With hybrid DFT (HSE06), we obtain for ZnIn2S4 (P2/m) a calculated least direct gap of 2.77 eV, a density of 4.15 g/cm³ and an energy above competing phases of -6 meV/atom. As measured, ZnIn2S4 (hexagonal, P63mc) has an optical gap of 2.44 eV (powder, hydrothermal flower-like particles about 1 um across, approximate value, UV-vis diffuse reflectance). As measured, ZnIn2S4 (layered hexagonal) has a density of 4.38 g/cm³.
Calculations on hexagonal BaPbTi₂O₆ (P6₃mc) with r²SCANh yield a calculated least direct gap of 3.69 eV, a calculated band gap with spin-orbit coupling of 3.43 eV, a density of 6.83 g/cm³ and an energy above competing phases of 27 meV/atom.